DFT results

LiAlO2(001) surface [P4_12_12], 6.3 Å slab by HSE06@PBE -> calculated smallest valence-to-conduction band gap at the same k-point 5.524 eV
2H-WTe2 [P63/mmc], sheet, 1 layer by rev-vdW-DF2 -> VBM depth below vacuum 4.87 eV
Pt2Ni2SiGe3 [Pm], neutral germanium-on-nickel antisite defect (GeNi) (next to 4 Ge, 4 Pt and 2 Si), 32-atom supercell, referenced to the pure elements by r²SCAN -> defect formation enthalpy ΔH_f 2.58 eV
Sb2SeTe2 [R3m] by PET-MAD-S 1.6 (machine-learned potential) (remark: doubtful: it includes the strain energy of another functional's geometry) -> formation energy from the elements -0.15 eV/atom
SrMnO3 [I4/mcm] by PBEsol -> highest spin magnetic moment among all atomic sites 2.459 Bohr magnetons [experiment: SrMnO3 (cubic perovskite, Pm-3m): ordered moment 2.6 μB (for Mn)]
moncheite (PtTe2), (10-10) face, 3.5 Å slab by PBE (remark: doubtful: it includes the strain energy of another functional's geometry) -> surface energy 0.22 J/m2
Cd2Zn2Se3S [Fmm2] by PBEsol (remark: doubtful: it includes the strain energy of another functional's geometry) -> energy relative to the composition-weighted average of CdZnS2 and CdZnSe2 in their P-4m2 forms 3.468 meV atom⁻¹
NbW2(010) surface [Fmmm], 6.8 Å slab by LDA (remark: doubtful: it includes the strain energy of another functional's geometry) -> surface energy 3.46 J/m2
InAlP2(11-20) surface [R3m], 4.0 Å slab by r2SCAN+rVV10 -> CBM depth below vacuum 3.60 eV
ScGe2SbSe5, Sn substituting for Sb in a sheet, 1 in 4 by PBE (remark: doubtful) -> WF 6.25 eV
GeCrTe3 [R-3], 2D sheet, 1L by PET-OMat-S+D3(BJ) (machine-learned potential) -> cleavage energy E_cl 0.42 J/m2
Ge3Si [P1], arsenic atom occupying a germanium lattice site (AsGe) (site 1 of 9), 1 of 27 replaced by LDA -> calculated width of the largest electronic gap close to E_F 0.285 eV, calculated highest occupied to lowest unoccupied eigenvalue gap 0.000 eV
PdAsBr [P2_12_12_1] by PBEsol -> density of states N(E) averaged over approximately E_F ± 0.4 eV 0.422 states/eV per atom
Hf3CN2 [P-3m1] by PBE -> bulk elastic modulus 252 GPa
CdCl2 [R-3m], neutral chlorine interstitial (Cl_i), supercell size: 48 atoms by PBE+D3(BJ) -> net spin magnetisation per cell 1 Bohr magnetons, highest spin magnetic moment among all atomic sites 0.414 Bohr magnetons
Ti4GaAl3 [Pmmm], zirconium atom occupying a titanium lattice site (ZrTi), 1 of 16 replaced by PBE -> lattice parameter a 2.839 angstrom, b lattice parameter 5.666 angstrom, cell length c 8.115 angstrom, mean distance between the dopant and its 12 nearest neighbours 2.895 angstrom, ΔV_atom/V_atom 1.266 %
NiFe(10-10) surface [R-3m], 5.1 Å slab by LDA -> WF 4.59 eV
IrO2 [P4_2/mnm] by MS2 -> density of states N(E) averaged over approximately E_F ± 0.4 eV 0.467 states/eV per atom
Hf4Zr3Sn [Pmm2], neutral zirconium vacancy defect (VZr) (site 3 of 3), 32-atom supercell, referenced to the pure elements by PBEsol -> defect formation enthalpy ΔH_f 1.86 eV
MoGeSi [I4mm] by PBE -> bulk elastic modulus 181 GPa
LaYAl2O6 [R32], neutral La vacancy, 40-atom cell, from the pure elements by PBE -> defect formation enthalpy ΔH_f 12.40 eV
PbCdTe2(10-10) surface [R-3m], 7.8 Å slab by r²SCAN (remark: doubtful: it includes the strain energy of another functional's geometry) -> surface energy 0.29 J/m2
Ta2O5 [Cmmm], chlorine atom occupying an oxygen lattice site (ClO) (site 3 of 3), 1 of 20 replaced by SevenNet-0 (machine-learned potential) -> substitution energy E_sub 2.79 eV
SnCSi [P3m1] by SevenNet-0 (machine-learned potential) -> mean atomic volume 17.3 Å³ per atom